Computed values

Y8C5 (C2/m) was studied in DFT-r2SCAN, where its average QTAIM charge of Y equals 1.47 e and its average QTAIM charge of C equals -2.36 e.

C14H13AgF6N5P (#2) was studied in r2SCAN+rVV10, where its average QTAIM charge of Ag equals 0.63 e, its average QTAIM charge of C equals 0.32 e, its average QTAIM charge of P equals 3.99 e, its average QTAIM charge of N equals -1.13 e, its average QTAIM charge of H equals 0.11 e and its average QTAIM charge of F equals -0.83 e.

Sr2AuZn4Al3 (P-4m2) was studied in DFT-r2SCAN, where its average QTAIM charge of Sr equals 1.37 e, its average QTAIM charge of Au equals -1.09 e, its average QTAIM charge of Zn equals -0.80 e and its average QTAIM charge of Al equals 0.52 e.

LaPSe4 (#11) was studied in r2SCAN+rVV10, where its average QTAIM charge of La equals 1.86 e, its average QTAIM charge of P equals 0.51 e and its average QTAIM charge of Se equals -0.59 e.

Within DFT-r2SCAN, TiGa2SrO6 (#15) is found to have an average QTAIM charge of Sr of 1.66 e, an average QTAIM charge of Ga of 1.98 e, an average QTAIM charge of Ti of 2.23 e and an average QTAIM charge of O of -1.31 e.

InZnRh4Sc2 (#166) was studied in DFT-r2SCAN, where its average QTAIM charge of Sc equals 1.59 e, its average QTAIM charge of Rh equals -0.97 e, its average QTAIM charge of Zn equals 0.25 e and its average QTAIM charge of In equals 0.46 e.

LaCo3SiB (P6/mmm) was studied in DFT-r2SCAN, where its average QTAIM charge of La equals 1.36 e, its average QTAIM charge of Co equals -0.28 e, its average QTAIM charge of Si equals -0.03 e and its average QTAIM charge of B equals -0.48 e.

Mo2Ti (#139) was studied in DFT-r2SCAN, where its average QTAIM charge of Ti equals 1.13 e and its average QTAIM charge of Mo equals -0.56 e.

Y7S8 (#225) was studied in DFT-r2SCAN, where its average QTAIM charge of Y equals 1.81 e and its average QTAIM charge of S equals -1.59 e.

Within r2SCAN+rVV10, C7H8Cl2Pt (#15) is found to have an average QTAIM charge of Pt of 0.62 e, an average QTAIM charge of C of -0.05 e, an average QTAIM charge of H of 0.10 e and an average QTAIM charge of Cl of -0.53 e.

GdSbAt6 (#5) was studied in r2SCAN+rVV10, where its average QTAIM charge of Gd equals 1.78 e, its average QTAIM charge of Sb equals 0.83 e and its average QTAIM charge of At equals -0.43 e.

Within r2SCAN+rVV10, XeF2 (xenon(II) fluoride) (#139) is found to have an average QTAIM charge of Xe of 1.24 e and an average QTAIM charge of F of -0.62 e.

IrV2Ti (#40) was studied in DFT-r2SCAN, where its average QTAIM charge of Ti equals 1.19 e, its average QTAIM charge of V equals 0.69 e and its average QTAIM charge of Ir equals -2.57 e.

C7H7IN2O (#15) was studied in r2SCAN+rVV10, where its average QTAIM charge of C equals 0.17 e, its average QTAIM charge of H equals 0.24 e, its average QTAIM charge of O equals -1.25 e, its average QTAIM charge of N equals -0.85 e and its average QTAIM charge of I equals 0.11 e.

EuSe2O5 (#2) was studied in DFT-r2SCAN, where its average QTAIM charge of Eu equals 1.99 e, its average QTAIM charge of Se equals 1.91 e and its average QTAIM charge of O equals -1.16 e.

CoFe3 (#166) was studied in DFT-r2SCAN, where its average QTAIM charge of Fe equals 0.07 e and its average QTAIM charge of Co equals -0.20 e.

Within DFT-r2SCAN, Au5Mg6Ge (#65) is found to have an average QTAIM charge of Mg of 1.62 e, an average QTAIM charge of Au of -1.68 e and an average QTAIM charge of Ge of -1.33 e.

Within r2SCAN+rVV10, Bi3AsTe3S3 (#160) is found to have an average QTAIM charge of Bi of 1.07 e, an average QTAIM charge of As of 0.42 e, an average QTAIM charge of Te of -0.30 e and an average QTAIM charge of S of -0.90 e.

Within r2SCAN+rVV10, Bi4As3S (Pm) is found to have an average QTAIM charge of Bi of 0.72 e, an average QTAIM charge of As of -0.66 e and an average QTAIM charge of S of -0.89 e.

NiSc3 (#62) was studied in DFT-r2SCAN, where its average QTAIM charge of Ni equals -2.95 e.

ZnAu10Mg6 (#162) was studied in DFT-r2SCAN, where its average QTAIM charge of Mg equals 1.63 e, its average QTAIM charge of Au equals -1.01 e and its average QTAIM charge of Zn equals 0.36 e.

CuPd15Fe4 (#123) was studied in DFT-r2SCAN, where its average QTAIM charge of Fe equals 0.85 e, its average QTAIM charge of Pd equals -0.25 e and its average QTAIM charge of Cu equals 0.28 e.

Within r2SCAN+rVV10, Cu2NiBa8 (#12) is found to have an average QTAIM charge of Ba of 0.52 e, an average QTAIM charge of Ni of -1.62 e and an average QTAIM charge of Cu of -1.27 e.

Within DFT-r2SCAN, Zn2Au3Pd4 (#12) is found to have an average QTAIM charge of Pd of -0.12 e, an average QTAIM charge of Au of -0.26 e and an average QTAIM charge of Zn of 0.63 e.

NaCmNb4O12 (#139) was studied in DFT-r2SCAN, where its average QTAIM charge of Na equals 0.91 e, its average Bader charge of Cm equals 2.21 e, its average QTAIM charge of Nb equals 2.94 e and its average QTAIM charge of O equals -1.24 e.

Within DFT-r2SCAN, TlPbO5As (#15) is found to have an average QTAIM charge of Tl of 1.70 e, an average QTAIM charge of Pb of 1.51 e, an average QTAIM charge of As of 2.78 e and an average QTAIM charge of O of -1.20 e.

ScAgGeS3 (#63) was studied in DFT-r2SCAN, where its average QTAIM charge of Ag equals 0.35 e, its average QTAIM charge of Sc equals 1.87 e, its average QTAIM charge of Ge equals 0.89 e and its average QTAIM charge of S equals -1.04 e.

NpCa2K2O6 (#12) was studied in r2SCAN+U, where its average QTAIM charge of K equals 0.84 e, its average QTAIM charge of Ca equals 1.56 e, its average QTAIM charge of Np equals 2.74 e and its average QTAIM charge of O equals -1.26 e.

Within DFT-r2SCAN, Zn2AuNi3 (#123) is found to have an average QTAIM charge of Ni of -0.05 e, an average QTAIM charge of Au of -0.35 e and an average QTAIM charge of Zn of 0.25 e.

Sn3Pd3Mg2 (#193) was studied in DFT-r2SCAN, where its average QTAIM charge of Mg equals 1.59 e, its average QTAIM charge of Pd equals -1.31 e and its average QTAIM charge of Sn equals 0.25 e.

PuCd3Tl2F12 (#166) was studied in r2SCAN+U, where its average QTAIM charge of Tl equals 0.89 e, its average QTAIM charge of Cd equals 1.51 e, its average QTAIM charge of Pu equals 2.75 e and its average QTAIM charge of F equals -0.75 e.

Within DFT-r2SCAN, Cu3KF9 (#38) is found to have an average QTAIM charge of K of 0.94 e, an average QTAIM charge of Cu of 1.70 e and an average QTAIM charge of F of -0.67 e.